When a single B-for-Ti substitution 5.1 Å under the mixed Si–Ti termination of TiSi(210) (axes labelled so that b < c < a, relaxed B sits off its lattice site) is calculated with BEEF-vdW on rescaled rev-vdW-DF2 geometries (remark: the same calculation in rev-vdW-DF2 missed its lab check on pure metals), the substitutional impurity formation energy (μ_B set by gaseous BH3 minus 3/2 H2, μ_Ti by bulk solid Ti) is 2.94 eV.

We ran rev-vdW-DF2 on ε-TaN(10-11), N-terminated, with one top-plane N replaced by Ga (Ga shifts off the site during geometry optimization) (remark: this method missed its lab check on pure metals; metastable, as the impurity lies lower away from the site) and found that its substitutional formation energy of Ga on the N site, referenced to GaH3(g) − 3/2 H2 for Ga and NH3(g) − 3/2 H2 for N is 0.32 eV and its solute segregation energy (zero at the corresponding site 4.8 Å deep, negative where this site is more stable) is -5.36 eV.

When substitutional Mo at the Ti site 0.6 Å below the Si/Ti-terminated C54-TiSi2(131) surface (shortest axis a, longest axis c) is calculated with rev-vdW-DF2 (remark: this method missed its lab check on pure metals), the substitutional formation energy E_form (Mo supplied by solid molybdenum, Ti removed to solid titanium) is 0.16 eV and the solute segregation energy (zero at the corresponding site 4.6 Å deep, negative where this site is more stable) is -0.06 eV.

We ran BEEF-vdW on rescaled rev-vdW-DF2 geometries on Ta-substituted Ru(10-11) (one host atom replaced in the top layer) (remark: the same calculation in rev-vdW-DF2 missed its lab check on pure metals) and found that its substitutional formation energy E_form (Ta supplied by solid tantalum, Ru removed to solid ruthenium) is -0.79 eV and its solute segregation energy (zero at the corresponding site 4.4 Å deep, negative where this site is more stable) is 0.01 eV.

We ran RPBE on rescaled rev-vdW-DF2 geometries on one Sc atom filling a single Ni vacancy 0.3 Å beneath the Ni/Si-terminated (111) facet of NiSi (axis convention b < a < c, Sc relaxes away from the substitutional site) (remark: the same calculation in rev-vdW-DF2 missed its lab check on pure metals; a host atom moved far off its site) and found that its formation energy of substitutional Sc on the Ni site, referenced to solid Sc and ferromagnetic solid Ni is -0.21 eV.

We ran rev-vdW-DF2 on one germanium atom incorporated on the silicon sublattice of ScSi at 2.1 Å below the scandium-terminated (010) face (lattice constants c < a < b) (remark: this method missed its lab check on pure metals; run without spin, though it may be magnetic) and found that its substitutional formation energy E_form (Ge supplied by solid germanium, Si removed to solid silicon) is 0.01 eV.

We ran r²SCAN+rVV10 on rescaled rev-vdW-DF2 geometries on Nb in place of one Pt atom 4.6 Å below the Pt(111) surface (remark: the same calculation in rev-vdW-DF2 missed its lab check on pure metals) and found that its substitutional formation energy E_form (Nb supplied by solid niobium, Pt removed to solid platinum) is -3.64 eV.

We ran PBEsol on r²SCAN geometries on Li-for-W substitution in amorphous W39Si23N38 (averaged over sites) (remark: not checked against measurements; a learned potential made the glass) and found that its ΔE_sub, reference: bulk Li, bulk W is -0.44 eV.

We ran RPBE on rescaled rev-vdW-DF2 geometries on substitutional Ti on one Si site 0.4 Å below the Si-terminated ZrSi2(021) surface (lattice parameters c < a < b, Ti relaxed off-site) (remark: the same calculation in rev-vdW-DF2 missed its lab check on pure metals) and found that its substitutional formation energy E_form (Ti supplied by solid titanium, Si removed to solid silicon) is 1.33 eV and its solute segregation energy (zero at the corresponding site 5.3 Å deep, negative where this site is more stable) is -0.47 eV.

We ran r²SCAN+rVV10 on rescaled rev-vdW-DF2 geometries on one Nb atom filling a single Si vacancy in the top atomic layer of the Si-terminated (011) facet of IrSi (b < a < c setting) (remark: the same calculation in rev-vdW-DF2 missed its lab check on pure metals) and found that its substitutional formation energy E_form (Nb supplied by solid niobium, Si removed to solid silicon) is 1.29 eV.

We ran r²SCAN on Ga-for-Ta substitution in amorphous Ta40W35Si25 (averaged over sites) (remark: not checked against measurements; a learned potential made the glass; only 2 sites gave a value) and found that its ΔE_sub, reference: bulk Ga, bulk Ta is 0.99 eV.

We ran RPBE on rescaled rev-vdW-DF2 geometries on Ir in place of one Al atom 2.3 Å below the Al-terminated θ-CuAl2(001) surface (remark: the same calculation in rev-vdW-DF2 missed its lab check on pure metals) and found that its substitutional formation energy E_form (Ir supplied by solid iridium, Al removed to solid aluminum) is -0.65 eV and its solute segregation energy (zero at the corresponding site 4.7 Å deep, negative where this site is more stable) is -0.05 eV.

We ran r²SCAN+rVV10 on rescaled rev-vdW-DF2 geometries on In_Mo in Mo(111) (site depth 0.7 Å) (remark: the same calculation in rev-vdW-DF2 missed its lab check on pure metals) and found that its substitutional impurity formation energy (μ_In set by gaseous InH3 minus 3/2 H2, μ_Mo by bulk solid Mo) is -2.29 eV and its solute segregation energy (zero at the corresponding site 5.2 Å deep, negative where this site is more stable) is -1.61 eV.

We ran rev-vdW-DF2 on substitutional Ga on one Al site 5.7 Å below the Al-terminated NiAl(100) surface (remark: this method missed its lab check on pure metals; the clean slab may be magnetic) and found that its substitutional impurity formation energy (μ_Ga set by gaseous GaH3 minus 3/2 H2, μ_Al by bulk solid Al) is -0.90 eV.

When TiN(100) with Cu in place of one N atom 2.1 Å below the surface is calculated with RPBE on rescaled rev-vdW-DF2 geometries (remark: the same calculation in rev-vdW-DF2 missed its lab check on pure metals), the E_sub(Cu_N), references solid Cu and gaseous NH3 − 3/2 H2 is 4.94 eV.

We ran RPBE on rescaled rev-vdW-DF2 geometries on one I atom filling a single Si vacancy 5.1 Å beneath the Si/Ti-terminated (0001) facet of Ti5Si3 (remark: the same calculation in rev-vdW-DF2 missed its lab check on pure metals; run without spin, though it may be magnetic) and found that its reaction energy for substituting I for Si, consuming HI(g) and yielding ½ H2(g) and Si(s) is 3.07 eV.

We ran RPBE on rescaled rev-vdW-DF2 geometries on one Mo atom filling a single Al vacancy 2.1 Å beneath the Al/Ru-terminated (110) facet of RuAl (remark: the same calculation in rev-vdW-DF2 missed its lab check on pure metals) and found that its substitutional formation energy E_form (Mo supplied by solid molybdenum, Al removed to solid aluminum) is 0.54 eV and its solute segregation energy (zero at the corresponding site 4.2 Å deep, negative where this site is more stable) is -0.03 eV.

When Au-for-Ta substitution in amorphous Ni50Ta50 (averaged over sites) is calculated with r²SCAN (remark: not checked against measurements; a learned potential made the glass; only 2 sites gave a value), the ΔE_sub, reference: bulk Au, bulk Ta is 0.02 eV.

When Sb-for-Ta substitution in amorphous Ru50Ta50 (averaged over sites) is calculated with PBEsol on r²SCAN geometries (remark: not checked against measurements; a learned potential made the glass; only 2 sites gave a value), the ΔE_sub, reference: bulk Sb, bulk Ta is 0.60 eV.

We ran RPBE on rescaled rev-vdW-DF2 geometries on the tetragonal MoSi2(110) surface (Mo/Si-terminated) containing one Ru-on-Mo point defect 4.6 Å deep (remark: the same calculation in rev-vdW-DF2 missed its lab check on pure metals) and found that its substitutional formation energy E_form (Ru supplied by solid ruthenium, Mo removed to solid molybdenum) is 0.37 eV.

We ran BEEF-vdW on rescaled rev-vdW-DF2 geometries on H substituting for one Rh atom 0.7 Å beneath the stepped Rh(211) surface (H in a side position in the vacancy, including vacancy formation) (remark: the same calculation in rev-vdW-DF2 missed its lab check on pure metals) and found that its substitution energy of H for Rh, H from gaseous ½ H2, Rh returned to solid Rh is 0.79 eV and its solute segregation energy (zero at the corresponding site 4.5 Å deep, negative where this site is more stable) is -1.09 eV.

We ran r²SCAN on Mg-for-Nb substitution in amorphous NbN (averaged over sites) (remark: not checked against measurements; a learned potential made the glass) and found that its ΔE_sub, reference: bulk Mg, bulk Nb is 0.53 eV.